[DFT-PBE] NaVP2S7 (C2, no. 5): net magnetic moment μ = 0.18 Bohr magnetons per atom
[DFT-PBEsol] WMoS4, two-dimensional crystal (remark: without LO-TO splitting): highest optical phonon frequency at Γ = 461 cm-1
[GFN1-xTB (tight binding)] Al2GaAs3 (I-4m2, no. 119), +2% isotropic strain within the (110) plane: V/N = 22.8 Å³/atom
[DFT-r2SCAN] ZrTe2, sheet: electronic DOS in a window of about ±0.2 eV centered on the Fermi energy = 0.224 states/eV per atom
[HSE06@PBE] PbSi4C7 (P-6, no. 174), at 3 GPa (remark: doubtful: the step to a band edge, which was taken from another method's bands, may not hold here): calculated band gap = 0.81 eV
[DFT-PBEsol] MnO (Pmc21) (remark: doubtful: the gap is so narrow that the bands may be crossed or inverted): calculated band gap = 0.02 eV [experiment: MnO (Fm-3m): band gap 3.6 eV (298 K)]
[DFT-PBEsol] NbMo (Pm-3m): formation energy per atom = -0.13 eV/atom
[HSE06@PBE] GeSi5N8 (I-4), +4.5% biaxial strain in the (100) plane: calculated E_g (direct) = 4.777 eV
[DFT-PBEsol] Hf4SnGeSi2O16 (P-4m2), -1.6% uniaxial strain along [001]: unit-cell parameter a = 6.677 angstrom, unit-cell parameter c = 6.140 angstrom, crystal density = 7.385 g/cm3, mean nearest-neighbour (NN) spacing = 1.791 angstrom, shortest O nearest-neighbour distance = 1.639 angstrom, longest O bond length in the first coordination shell = 2.350 angstrom
[DFT-r2SCAN] TaAl3 (I4/mmm, no. 139), cell parameters taken from VAl3: bulk elastic modulus = 195 GPa
[DFT-r2SCAN] K4CdP2 (R-3m, no. 166), +1.6% strain along [11-20], no Poisson relaxation (remark: doubtful): mean high-frequency relative permittivity = 4.460, directionally averaged long-wavelength refractive index = 2.112
[DFT-PBE] Al2AsSb (P-4m2, no. 115) (remark: without LO-TO splitting): highest optical phonon frequency at Γ = 348 cm-1